| formula | case | functional | remark | transition-state volume per cation [Å^3] | calculated band gap Eg (at the transition state) [eV] |
|---|---|---|---|---|---|
| polar orthorhombic (Pca21) Hf0.5Zr0.5O2 with Al on 6.25% of the cation sites and compensating vacancies on 1.56% of the O sites | (111) film at -1% biaxial strain, one quasi-random Hf15Zr15Al2O63 cell, uniform polarization reversal through the tetragonal structure | r2SCAN+rVV10 | the tetragonal structure is distorted | 33.40 | 3.99 |